compound	symmetry	case	functional	result
PbTe	Cmcm, orthorhombic	interstitial hydrogen (H_{i})	r2SCAN+rVV10, against HSE06's band edges	defect's donor level, below the conduction-band bottom 0.24 eV; defect's acceptor level, above the valence-band top 0.79 eV; defect's deepest level, from the nearer band edge 0.24 eV; formation energy of interstitial H⁺ at the valence-band top 0.99 eV
WAgS2I	P2/c, monoclinic	silver self-interstitial (Ag_{i})	r2SCAN+rVV10, against HSE06's band edges	defect's donor level, below the conduction-band bottom 0.51 eV; defect's acceptor level, above the valence-band top 1.21 eV; defect's deepest level, from the nearer band edge 0.51 eV
VCs3O4	Pnma, orthorhombic	nitrogen atom occupying an oxygen lattice site (N_{O})	r2SCAN, against HSE06's band edges	defect's donor level, below the conduction-band bottom 4.06 eV; dopant acceptor level above the valence-band top 2.64 eV; defect's deepest level, from the nearer band edge 2.64 eV
CuPN2	I-42d	Li on Cu's site	r2SCAN+rVV10, against HSE06's band edges	defect's donor level, below the conduction-band bottom 3.18 eV; defect's deepest level, from the nearer band edge 0.09 eV
GaBeAsTe	R3m, rhombohedral	interstitial hydrogen (H_{i})	r2SCAN, against HSE06's band edges	defect's donor level, below the conduction-band bottom 0.68 eV; defect's acceptor level, above the valence-band top 0.99 eV; defect's deepest level, from the nearer band edge 0.68 eV; formation energy of interstitial H⁺ at the valence-band top, from H2 gas 1.17 eV
CdLiTeCl	I2_12_12_1, orthorhombic	sulfur atom occupying a chlorine lattice site (S_{Cl})	r2SCAN+rVV10, against HSE06's band edges	defect's donor level, below the conduction-band bottom 2.21 eV; dopant acceptor level above the valence-band top 0.84 eV; defect's deepest level, from the nearer band edge 0.84 eV
MgBi2S4	C2/m, monoclinic	tin atom occupying a bismuth lattice site (Sn_{Bi})	r2SCAN+rVV10, against HSE06's band edges	defect's donor level, below the conduction-band bottom 1.56 eV; defect's acceptor level, above the valence-band top 0.72 eV; defect's deepest level, from the nearer band edge 0.72 eV; peak of the defect's emission 1.08 eV; defect's classical barrier to capture 0.54 eV
Ga4As2O9	Pmna	N on O's site	r2SCAN, against HSE06's band edges	defect's donor level, below the conduction-band bottom 2.94 eV; defect's acceptor level, above the valence-band top 2.85 eV; depth of N's deepest level 1.34 eV